{"formula": "film of Fm-3m Au(110) on Pm-3m TlBr(110)", "xc": "r²SCAN+rVV10", "remark": "this method failed a lab check: work of separation", "work of separation (WoS) [J/m^2]": 0.862}
{"formula": "film of P-3m1 HfSe2(0001) on P6_3mc ZnS(10-10), coincidence cell 3", "xc": "r²SCAN+rVV10", "work of separation (WoS) [J/m^2]": 0.304, "shortest film–substrate distance [Å]": 2.73, "interfacial dipole shift [eV]": -0.595}
{"formula": "film of Fm-3m LiI(100) on Fm-3m SnF3(100)", "xc": "r²SCAN+rVV10", "work of separation (WoS) [J/m^2]": 0.420, "shortest film–substrate distance [Å]": 1.89, "interfacial dipole shift [eV]": -0.135}
{"formula": "film of P-3m1 MgBr2(0001) on Immm CsS(010)", "xc": "r²SCAN+rVV10", "work of separation (WoS) [J/m^2]": 0.157, "shortest film–substrate distance [Å]": 3.38, "interfacial dipole shift [eV]": -0.0939}
{"formula": "Fm-3m SrF2(110) on R-3c AlF3(11-20), fit 2", "xc": "r²SCAN+rVV10", "work of separation (WoS) [J/m^2]": 0.745, "shortest film–substrate distance [Å]": 1.81, "interfacial dipole shift [eV]": -4.20}
{"formula": "film of Fm-3m NaBr(110) on Fm-3m K2Te(110), coincidence cell 2", "xc": "r²SCAN+rVV10", "work of separation (WoS) [J/m^2]": 0.511, "shortest film–substrate distance [Å]": 2.99, "interfacial dipole shift [eV]": -0.218}
{"formula": "film of P6_3/mmc Ru(0001) on P6_422 TaSi2(0001)", "xc": "r²SCAN+rVV10", "work of separation (WoS) [J/m^2]": 5.78, "shortest film–substrate distance [Å]": 2.48, "contact potential difference V_CPD [eV]": 0.818}
{"formula": "film of Pnnm CaCl2(100) on P4_2/ncm AuI(001)", "xc": "r²SCAN+rVV10", "work of separation (WoS) [J/m^2]": 0.127, "shortest film–substrate distance [Å]": 3.67, "interfacial dipole shift [eV]": 0.662}
{"formula": "film of Fm-3m KBr(100) on Fm-3m PbTe(100), coincidence cell 2", "xc": "r²SCAN+rVV10", "work of separation (WoS) [J/m^2]": 0.240, "shortest film–substrate distance [Å]": 3.33, "interfacial dipole shift [eV]": -0.418}
{"formula": "film of Pm-3m Pd3Sn(111) on P-3m1 Ho2O2Se(0001)", "xc": "r²SCAN+rVV10", "remark": "this method failed a lab check: work of separation", "work of separation (WoS) [J/m^2]": 0.973}
{"formula": "film of Fm-3m SrO(100) on Pna2_1 CdP2(100)", "xc": "r²SCAN+rVV10", "work of separation (WoS) [J/m^2]": 0.764, "shortest film–substrate distance [Å]": 2.30, "interfacial dipole shift [eV]": -1.90}
{"formula": "film of P6_3mc BeO(10-10) on R-3m LaCuO2(11-20), coincidence cell 2", "xc": "r²SCAN+rVV10", "work of separation (WoS) [J/m^2]": 1.01, "shortest film–substrate distance [Å]": 1.59, "interfacial dipole shift [eV]": 1.66}
{"formula": "film of Pmmn Ag3Sn(001) on P4_2/mnm SnO2(110), coincidence cell 3", "xc": "r²SCAN+rVV10", "remark": "this method failed a lab check: work of separation", "work of separation (WoS) [J/m^2]": 1.07}
{"formula": "P42/mnm TaO2(110) on P63mc AlN(11-20)", "xc": "r²SCAN+rVV10", "remark": "this method failed a lab check: work of separation", "work of separation (WoS) [J/m^2]": 1.48}
{"formula": "film of P6_3/mmc Ti2GaN(0001) on 4H SiC(0001)B, coincidence cell 3", "xc": "r²SCAN+rVV10", "remark": "this method failed a lab check: work of separation", "work of separation (WoS) [J/m^2]": 6.28}
{"formula": "film of Fm-3m Al(100) on P4/nmm LaOBr(001)", "xc": "r²SCAN+rVV10", "remark": "this method failed a lab check: work of separation", "work of separation (WoS) [J/m^2]": 0.246}
{"formula": "film of P6_3/mmc NbSe2(0001) on Cmcm Hf3AlN(010)", "xc": "r²SCAN+rVV10", "work of separation (WoS) [J/m^2]": 3.24, "shortest film–substrate distance [Å]": 2.54, "contact potential difference V_CPD [eV]": 1.39}
{"formula": "film of P2_13 CoSi(111) on P6_3mc AlN(0001)B, coincidence cell 2", "xc": "r²SCAN+rVV10", "remark": "this method failed a lab check: work of separation", "work of separation (WoS) [J/m^2]": 3.08}
{"formula": "film of P6_3/mmc Mg(0001) on Fm-3m Co2FeAl(110), coincidence cell 2", "xc": "r²SCAN+rVV10", "work of separation (WoS) [J/m^2]": 2.38, "shortest film–substrate distance [Å]": 2.48, "contact potential difference V_CPD [eV]": -1.01}
{"formula": "C2/m HgCdO2(11-1) on P-1 Ca2V2O7(100), fit 2", "xc": "r²SCAN+rVV10", "work of separation (WoS) [J/m^2]": 0.790, "shortest film–substrate distance [Å]": 2.29, "interfacial dipole shift [eV]": 0.191}
{"formula": "film of Imm2 Cu2SnTe3(010) on Fm-3m MgO(100)", "xc": "r²SCAN+rVV10", "remark": "this method failed a lab check: work of separation", "work of separation (WoS) [J/m^2]": 0.311}
{"formula": "film of Cmcm ZrSi(010) on Fm-3m MgO(100)", "xc": "r²SCAN+rVV10", "remark": "this method failed a lab check: work of separation", "work of separation (WoS) [J/m^2]": 0.560}
{"formula": "film of Fm-3m TiN(100) on I-43d Bi4Ge3O12(110)", "xc": "r²SCAN+rVV10", "remark": "this method failed a lab check: work of separation", "work of separation (WoS) [J/m^2]": 1.49}
{"formula": "film of Pm-3m KMgF3(100) on F-43m BN(100)", "xc": "r²SCAN+rVV10", "work of separation (WoS) [J/m^2]": 1.22, "shortest film–substrate distance [Å]": 1.42, "interfacial dipole shift [eV]": -1.79}
{"formula": "film of R-3 ZnPtF6(01-12) on R-3 ZnPdF6(01-12)", "xc": "r²SCAN+rVV10", "work of separation (WoS) [J/m^2]": 1.11, "shortest film–substrate distance [Å]": 2.01, "interfacial dipole shift [eV]": -0.0159}
{"formula": "film of Fm-3m K2O(111) on Fm-3m Li2O(111)", "xc": "r²SCAN+rVV10", "work of separation (WoS) [J/m^2]": 0.181, "shortest film–substrate distance [Å]": 2.59, "interfacial dipole shift [eV]": -0.168}
{"formula": "Mo(110) on N-ended Ta2N(0001) (ε-Fe2N structure)", "xc": "r²SCAN+rVV10", "interfacial cleavage energy [J/m^2]": 4.08, "min(W_sep, 2γ_metal) [J/m^2]": 4.08, "Young's contact angle [degrees]": 77.8, "interfacial distance [Å]": 1.31}
{"formula": "film of P4_2/mnm SnO2(100) on F-43m CdTe(110)", "xc": "r²SCAN+rVV10", "work of separation (WoS) [J/m^2]": 0.733, "shortest film–substrate distance [Å]": 2.23, "interfacial dipole shift [eV]": 1.16}
{"formula": "film of P-3m1 CaI2(0001) on P2_1/m In6S7(001)", "xc": "r²SCAN+rVV10", "work of separation (WoS) [J/m^2]": 0.159, "shortest film–substrate distance [Å]": 3.64, "interfacial dipole shift [eV]": -0.133}
{"formula": "film of Fm-3m Pt(111) on P6_3mc MgTe(11-20)", "xc": "r²SCAN+rVV10", "remark": "this method failed a lab check: work of separation", "work of separation (WoS) [J/m^2]": 1.66}
{"formula": "film of Fm-3m LiCl(100) on P2_1/m Zn3Mo2O9(10-2)", "xc": "r²SCAN+rVV10", "work of separation (WoS) [J/m^2]": 0.416, "shortest film–substrate distance [Å]": 2.00, "interfacial dipole shift [eV]": -0.581}
{"formula": "film of Fm-3m SrO(100) on R-3m GeSb2Te4(0001)", "xc": "r²SCAN+rVV10", "work of separation (WoS) [J/m^2]": 0.345, "shortest film–substrate distance [Å]": 3.49, "interfacial dipole shift [eV]": -0.569}